* cubic Cu [Fm-3m], foreign Pd atom on the (100) crystal face, one Pd solute per 7.6 Å of ledge, unreconstructed vicinal (9 -1 1) face with ledges along [011] and terraces 11.4 Å across, energy zero taken as Pd embedded mid-terrace in the top layer, replacing one Cu: r²SCAN+rVV10 on rescaled PBEsol geometries (remark: not checked against measurements) site energy (in place of a step-edge Cu atom) 0.00 eV, site energy (in place of a top-layer Cu atom at the step's foot) -0.07 eV, site energy (attached to the step as an adatom, with the extra Cu atom at the bulk's energy) 0.37 eV, site energy (as an adatom on the terrace, with the extra Cu atom at the bulk's energy) 0.87 eV
* cubic Ir [Fm-3m], foreign Mo atom on the (111) crystal face, unreconstructed stepped (332) slab, type-B close-packed step edge with a triangular microfacet, terraces 12.5 Å across, 8.1 Å of step per Mo impurity, with Mo on an outermost-layer Ir site at the centre of the terrace taken as zero: PBEsol (remark: not checked against measurements) site energy (in place of a step-edge Ir atom) -0.07 eV, site energy (in place of a top-layer Ir atom at the step's foot) -0.33 eV, site energy (attached to the step as an adatom, with the extra Ir atom at the bulk's energy) 0.86 eV, site energy (as an adatom on the terrace, with the extra Ir atom at the bulk's energy) 1.82 eV
* cubic C [Fd-3m], H interstitial at the (111) ISF, +1 charge state, referenced to its preferred site in the bulk: r²SCAN (VASP) (remark: not checked against measurements; a relaxation didn't converge) site energy (0.1 Å from the fault's middle, beside 2 C) -0.074 eV, site energy (1.0 Å from the fault's middle, beside 2 C) -0.194 eV, site energy (1.9 Å from the fault's middle, beside 2 C) -0.018 eV, site energy (3.1 Å from the fault's middle, beside 2 C) 0.031 eV, site energy (4.4 Å from the fault's middle, beside 2 C) 0.048 eV, site energy (4.6 Å from the fault's middle, beside 2 C) 0.042 eV
* cubic GaP [F-43m], interstitial Na atom at a coherent twin interface on the (111) plane, rotational twin, net charge +1, vs. its bulk ground-state site on whichever side of the polar twin plane is lower in energy: r²SCAN (VASP) (remark: not checked against measurements; uncertain by about 0.005 eV from the potential step across the fault) site energy (9.1 Å from the fault's middle towards the anion face, beside 4 P) 0.150 eV
* Al3Sc [Pm-3m], Ga on Sc's site at the antiphase boundary on (111), with a shift of 1/2[1-10], relative to its site in the bulk: RPBE on rescaled r²SCAN geometries (VASP) (remark: not checked against measurements; the reference site may not be converged) site energy (1.2 Å from the fault's middle, beside 11 Al and 1 Sc) -0.621 eV, site energy (3.5 Å from the fault's middle, beside 12 Al) -0.173 eV
* hexagonal CdSe [P6_3mc], bromine on a selenium site at an I2-type (0001) stacking fault, q = +1, with respect to the same defect in the bulk on the polar fault's low-energy side: PBEsol on rescaled r²SCAN geometries (VASP) (remark: not checked against measurements; uncertain by about 0.01 eV from the potential step across the fault) site energy (0.4 Å from the fault's middle towards the anion face, in cubic stacking) 0.025 eV, site energy (3.1 Å from the fault's middle towards the cation face, in cubic stacking) 0.049 eV, site energy (4.0 Å from the fault's middle towards the anion face, in hexagonal stacking) 0.003 eV